{"formula": "monoclinic HfO2", "case": "Pd substitutional on Hf (PdHf), charge +1, spin 1/2, about C1 symmetry, nucleus: O with 3 Hf at 2.03 to 2.16 Å, 2.94 Å from the atom with the most spin", "xc": "hybrid DFT (HSE06)", "net p-electron spin within the atom's projector augmented-wave sphere [electrons]": 0.024}